Simulation summary

one N atom replacing one O atom in amorphous In-Ga-Zn oxide (In:Ga:Zn atomic ratio 1:1:4) (at an O site originally bonded to Ga at 1.82 Å, Zn at 1.89 Å, Zn at 1.92 Å, Fermi level at the conduction band minimum, against ½N2 and ½O2) was studied in DD-PBE0 (remark: a learned potential made the glass; not checked against measurements, and a related check on crystals missed; one site in one model), where its formation energy in charge state +1 equals 6.57 eV and its formation energy in charge state -1 equals 4.17 eV.

CH3O/Mo(321) was studied in rev-vdW-DF2 (remark: this method missed its lab check), where its ΔEf (vs. CH4(g), H2O(g), H2(g)) equals -0.82 eV.

Within DD-PBE0, self-trapped holes (a peroxide at charge +2) in amorphous InGaZnO4 (cooled at 3 K/ps) (on atoms within a few Å of an O site at the top of the valence band, originally bonded to Zn at 1.89 Å, Zn at 1.94 Å, Zn at 1.99 Å, Zn at 2.10 Å, Fermi level at the conduction band minimum, against the perfect film) (remark: a learned potential made the glass; not checked against measurements, and a related check on crystals missed; one site in one model) is found to have a formation energy in charge state +2 of 3.69 eV.

Within HSE06, interstitial Cl in amorphous Ga2O3 (at a site where it rests at charge -1 as a chloride ion, with Cl bonded to Ga at 2.35 Å, Ga at 2.55 Å, Fermi level at the conduction band minimum, against ½Cl2) (remark: a learned potential made the glass; not checked against measurements; one site in one model) is found to have a formation energy in charge state -1 of -0.60 eV.

O interstitial near the amorphous SiO2/amorphous InGaZnO4 interface (1.1 Å into the amorphous InGaZnO4 from interface 2, bonded to 3 In at charge +2, bonded to 1 Ga + 2 Zn at charge -2, Fermi level at the VBM of amorphous InGaZnO4, against O2 molecules) was studied in HSE06 (remark: one site in one model; the defect moves or rebonds away from this site; not checked against measurements), where its defect formation energy in charge state +1 equals -0.33 eV and its defect formation energy in charge state 0 equals 0.85 eV.

Within optB88-vdW//rev-vdW-DF2, Mo(CO)3 adsorbed on Mo/Si-terminated tetragonal MoSi2(110) (remark: the same calculation in rev-vdW-DF2 missed its lab check) is found to have a formation energy (reference phases: Mo(s), CH4(g), H2O(g), H2(g)) of 3.95 eV.

NH2 on Cl-precovered Rh(111) (6.0 Cl/nm²) (1.01 nm² cell) was studied in RPBE//rev-vdW-DF2 (remark: the same calculation in rev-vdW-DF2 missed its lab check on clean surfaces), where its formation energy ΔEf with respect to gaseous NH3 and H2 equals 0.35 eV and its ΔE_ads relative to the clean surface (positive = weaker adsorption) equals 0.27 eV.

Within rev-vdW-DF2, Ni(Me-amd) adsorbed on Al/Ni-terminated NiAl(110) (Me-amd: N,N'-dimethylacetamidinate) (remark: this method missed its lab check) is found to have a formation energy (reference phases: Ni(s), CH4(g), NH3(g), H2(g)) of 3.91 eV.

surface-bound MoH on (001)-oriented, Mo/N-terminated beta-phase Mo2N was studied in optB88-vdW//rev-vdW-DF2 (remark: the same calculation in rev-vdW-DF2 missed its lab check), where its E_f relative to Mo(s) and H2(g) equals 1.33 eV.

CH3C(CH3)CH3/Ru(10-11) was studied in r2SCAN+rVV10//rev-vdW-DF2 (remark: the same calculation in rev-vdW-DF2 missed its lab check), where its formation energy ΔEf with respect to gaseous CH4 and H2 equals 2.00 eV.

CH2CC adsorbed on CoAl(110) exposing both Al and Co atoms was studied in RPBE//rev-vdW-DF2 (remark: the same calculation in rev-vdW-DF2 missed its lab check), where its formation energy ΔEf with respect to gaseous CH4 and H2 equals 4.43 eV.

Within r2SCAN+rVV10//rev-vdW-DF2, SiH2 adsorbed on Ni/Si-terminated NiSi(010) (axes b < a < c) (remark: the same calculation in rev-vdW-DF2 missed its lab check) is found to have a formation energy ΔEf with respect to gaseous SiH4 and H2 of -1.38 eV.

adsorbed NbI2 on Si-terminated NbSi2(10-12) was studied in optB88-vdW//rev-vdW-DF2 (remark: the same calculation in rev-vdW-DF2 missed its lab check; the surface itself rearranges), where its formation energy with Nb(s), HI(g) and H2(g) as reference states equals -3.87 eV.

interstitial Cl in amorphous Ga-Zn oxide (Ga:Zn = 1:1) (at a site where it rests at charge -1 as a chloride ion, with Cl bonded to Zn at 2.49 Å, Zn at 2.54 Å, Zn at 2.54 Å, Zn at 2.66 Å, Fermi level at the conduction band minimum, against ½Cl2) was studied in HISS (remark: a learned potential made the glass; not checked against measurements; one site in one model; includes a lasting rearrangement of the glass), where its formation energy in charge state -1 equals -1.33 eV.

Within HSE06 (relaxed in HSE06), F on O's site in amorphous In-Ga-Zn oxide (In:Ga:Zn = 1:2:1) (at an O site originally bonded to Ga at 1.82 Å, Ga at 1.85 Å, Ga at 2.09 Å, Fermi level at the conduction band minimum, against ½F2 and ½O2) (remark: a learned potential made the glass; not checked against measurements; one site in one model; the ion has left its site, so it's more like an interstitial near a neutral vacancy) is found to have a formation energy in charge state -1 of -0.14 eV.

Within HSE06 (relaxed in HSE06), self-trapped holes (a peroxide at charge +2) in amorphous In-Ga-Zn oxide (In:Ga:Zn = 1:3:2) (on atoms within a few Å of an O site at the top of the valence band, originally bonded to Ga at 1.82 Å, Zn at 1.91 Å, Zn at 2.07 Å, Fermi level at the conduction band minimum, against the perfect film) (remark: a learned potential made the glass; not checked against measurements, and a related check on crystals missed; one site in one model) is found to have a formation energy in charge state +2 of 4.27 eV and a formation energy in charge state +1 of 2.39 eV.

Al(N(CH3)2)Br(ads) on Al3Sc(111) (Al/Sc-terminated) was studied in optB88-vdW//rev-vdW-DF2 (remark: the same calculation in rev-vdW-DF2 missed its lab check), where its formation energy with Al(s), HBr(g), CH4(g), NH3(g) and H2(g) as reference species equals -1.19 eV.

Within optB88-vdW//rev-vdW-DF2, CH3N(CH3)CH2CN(CH3)CH3 adsorbed on Ni(111) (remark: the same calculation in rev-vdW-DF2 missed its lab check) is found to have a ΔEf (vs. CH4(g), NH3(g), H2(g)) of 4.67 eV.

Within r2SCAN+rVV10//rev-vdW-DF2, CH2CCHC adsorbed on Ir(111) precovered with 3.9 O per nm² (1.03 nm² cell) (remark: the same calculation in rev-vdW-DF2 missed its lab check on clean surfaces) is found to have a formation energy ΔEf with respect to gaseous CH4 and H2 of 4.38 eV and a ΔE_ads relative to the clean surface (positive = weaker adsorption) of 0.56 eV.

CH3CH(CH2)CH3 on the γ-TiAl(110) surface terminated by Al was studied in optB88-vdW//rev-vdW-DF2 (remark: the same calculation in rev-vdW-DF2 missed its lab check), where its formation energy ΔEf with respect to gaseous CH4 and H2 equals 2.27 eV.

Sc(cyclo[CCHCHCHCH])Cp adsorbed on Sc/Si-terminated ScSi(010) (axes c < a < b) was studied in RPBE//rev-vdW-DF2 (remark: the same calculation in rev-vdW-DF2 missed its lab check; the program warned about an electronic state), where its formation energy with Sc(s), CH4(g) and H2(g) as reference states equals 10.69 eV.

interstitial O near the interface of amorphous HfO2 on amorphous InGaZn4O7 (3.3 Å into the amorphous InGaZn4O7 from interface 1, bonded to 1 O + 2 Zn at charge 0, bonded to 1 Hf + 3 Zn at charge -2, Fermi level at the VBM of amorphous InGaZn4O7, against O2 molecules) was studied in HSE06 (remark: one site in one model; not checked against measurements), where its defect formation energy in charge state 0 equals 1.05 eV.

Ti(NH3)Cl4 adsorbed on TiN(100) exposing both N and Ti atoms was studied in RPBE//rev-vdW-DF2 (remark: the same calculation in rev-vdW-DF2 missed its lab check), where its formation energy (reference phases: Ti(s), HCl(g), NH3(g), H2(g)) equals -7.32 eV.

Within RPBE//rev-vdW-DF2, adsorbed CH3N on Si-terminated CoSi2(111) (remark: the same calculation in rev-vdW-DF2 missed its lab check) is found to have a ΔEf (vs. CH4(g), NH3(g), H2(g)) of 1.76 eV.